* amorphous Si3N4 with 4.3 NH2 and 4.3 NH per nm², reaction NH2* + CF3COOH → O2CCF3* + NH3, 1.16 nm² cell: optB88-vdW//r2SCAN+rVV10 (remark: not checked against measurements; its edge-sharing tetrahedra may be unusually reactive; one patch of a glass that a learned potential made; the slab has a lower form) reaction energy from the separated reactants to the adsorbed products -1.35 eV, overall reaction energy, separated reactants to separated products -0.83 eV, desorption energy of the gaseous by-product 0.53 eV
* bare W(110) slab, reaction [C2H3O2]* + Ru(tmm)(CO)3 → [C2H3O2]Ru(tmm)(CO)2* + CO (Ru(tmm)(CO)3 = tricarbonyl(trimethylenemethane)ruthenium) at a full inhibitor layer of acetic acid (bound by AcOH → C2H3O2* + ½ H2; 7.4 per nm²), A = 1.48 nm² per cell: optB88-vdW//r2SCAN+rVV10 (remark: not checked against measurements) reaction energy from the separated reactants to the adsorbed products 0.57 eV, overall reaction energy, separated reactants to separated products 0.76 eV
* the reaction Mo((CH3)3CN)2(C2H5)Cl* → Mo((CH3)3CN)2(C2H4)Cl* + H* on Mo(110): RPBE//rev-vdW-DF2 (remark: this method puts whole depositions too far uphill; a bond is so stretched that an adsorbate may be little more than its pieces) reaction energy for separately adsorbed reactants and products -0.36 eV
* amorphous SiO₂ with 4.1 OH per 100 Å² of surface, reaction [C5H9O2]* + Hf(NMe2)4 → NMe2* + [C5H9O2]Hf(NMe2)3 (Hf(NMe2)4 = tetrakis(dimethylamido)hafnium) at a full inhibitor layer of pivalic acid (bound by tBuCOOH + OH* → C5H9O2* + H2O; 2.8 per nm²), less one molecule per cell,, A = 1.45 nm² per cell: ωB97M-V//r2SCAN+rVV10 (remark: not checked against measurements; one patch of a glass that a learned potential made; the separated products may be too high; the slab has a lower form) overall reaction energy, separated reactants to separated products -0.69 eV
* CN* → C* + N* on N-precovered Ru(0001) (5.9 N/nm²), in-plane cell area 1.02 nm²: optB88-vdW//rev-vdW-DF2 (remark: not checked against measurements) reaction energy for separately adsorbed reactants and products 0.59 eV
* CH₂CCH₂* → CH₂CCH* + H* on the Mo/N-terminated β-Mo₂N(001) surface: RPBE//rev-vdW-DF2 (remark: not checked against measurements) reaction energy for separately adsorbed reactants and products 0.06 eV
* bare Ti(0001), etch step Cl2(g) → 2 Cl (each on 3 Ti) (Cl2 breaking its Cl-Cl bond), 1.19 nm² cell: rev-vdW-DF2//r2SCAN+rVV10 (remark: not checked against measurements; its electronic state is in doubt; r2SCAN+rVV10's magnetism here may be an artefact) reaction energy from the separated reactants to the product -7.23 eV
* surface reaction CH₃CHCH_ads → CH₃CCH_ads + H_ads on single-crystal Rh(111): RPBE//rev-vdW-DF2 (remark: not checked against measurements) reaction energy for separately adsorbed reactants and products -0.37 eV